First-principles data

crystal, space group, case, theory, remark, result
TaC, Fm-3m, "free-standing 0.47 nm thick (110) film, 3 atomic layers, 300 K, current along [1-10], by projection on atomic spheres", r2SCAN meta-GGA, "magnetic here, unlike the bulk, perhaps spuriously", "share of the ballistic conductance (layer 1 from the top, Ta/C) 42.7 %; share of the ballistic conductance (layer 2 from the top, Ta/C) 14.6 %"
titanium disilicide (TiSi2), "Fddd, #70", "freestanding 1.24-nm-thick (111)-oriented thin film, shortest axis a, longest axis c, slab of 20 atomic planes terminated by Si on both sides, cut 0.28 Å above the next Si plane, top face carrying an ordered H layer at 4.4 atoms nm⁻², at 300 K with current in the [1-10] direction, resolved by projection onto atom-centred spheres", r2SCAN meta-GGA, -, "share of the ballistic conductance (layer 12 from the top, Si) 1.3 %; share of the ballistic conductance (layer 13 from the top, Si) 1.6 %; share of the ballistic conductance (layer 14 from the top, Si) 1.2 %; share of the ballistic conductance (layer 15 from the top, Si) 1.4 %; share of the ballistic conductance (layer 16 from the top, Ti) 15.2 %; share of the ballistic conductance (layer 17 from the top, Ti) 14.7 %"